Computed values

DFT (PBE) gives tetragonal ordered Zn0.5Hg0.5La2Se4 (I-4, tetragonal) ((001) biaxial strain, ε = +1%) an electron effective mass of 0.39 m_e.